DFT (r2SCAN) predicts that Ca7Sb3N2 [Cmmm] has an enthalpy of formation of -1.19 eV/atom.
DFT (r2SCAN) gives scheelite gadolinium orthovanadate a ⟨V_Bader⟩(Gd) of 13.9 Å^3, a ⟨V_Bader⟩(V) of 6.9 Å^3 and a ⟨V_Bader⟩(O) of 13.1 Å^3.
r2SCAN+rVV10 gives monoclinic Ba2HOAt [C2/m] a volume per atom of 28.9 Å^3/atom.
r2SCAN+rVV10 shifted to the HSE06 gap predicts that triclinic CuC3N3H4Cl [P-1] has an absorption threshold for vertical transitions at α = 1 μm⁻¹ of 3.97 eV, a calculated E_onset − Eg of 0.20 eV, an absorption threshold for vertical transitions at α = 10 μm⁻¹ of 4.17 eV, an α_dir(589 nm) of 0.00 per μm and a photovoltaic efficiency limit of a 0.5 μm film from direct optical transitions of 0.1 %.